Computed values

r²SCAN+rVV10 run on C2H8N10O4 [P2_1/c] finished: average Bader volume per C atom = 6.7 Å^3, average Bader volume per H atom = 2.0 Å^3, average Bader volume per O atom = 14.0 Å^3, average Bader volume per N atom = 11.1 Å^3
r²SCAN run on Hf5In2Al [I4/mmm] finished: average Bader volume per Hf atom = 19.5 Å^3, average Bader volume per In atom = 24.6 Å^3, average Bader volume per Al atom = 20.4 Å^3
r²SCAN run on Pd3CuZn12 [P4/mmm] finished: average Bader volume per Pd atom = 17.5 Å^3, average Bader volume per Cu atom = 13.3 Å^3, average Bader volume per Zn atom = 12.8 Å^3
r²SCAN run on Ag2Y2Zn3 [C2/m] finished: average Bader volume per Y atom = 16.8 Å^3, average Bader volume per Ag atom = 24.6 Å^3, average Bader volume per Zn atom = 18.6 Å^3
r²SCAN run on Fe2P12W [Pbcn] finished: average Bader volume per W atom = 13.9 Å^3, average Bader volume per Fe atom = 9.9 Å^3, average Bader volume per P atom = 15.2 Å^3
r²SCAN run on La3Au5 [Fdd2] finished: average Bader volume per La atom = 22.4 Å^3, average Bader volume per Au atom = 27.1 Å^3
r²SCAN run on Au2CNV4 [P-3m1] finished: average Bader volume per V atom = 9.2 Å^3, average Bader volume per Au atom = 20.8 Å^3, average Bader volume per C atom = 10.6 Å^3, average Bader volume per N atom = 9.8 Å^3
r²SCAN run on YCo2Ga3 [Cmcm] finished: average Bader volume per Y atom = 16.0 Å^3, average Bader volume per Co atom = 14.4 Å^3, average Bader volume per Ga atom = 16.3 Å^3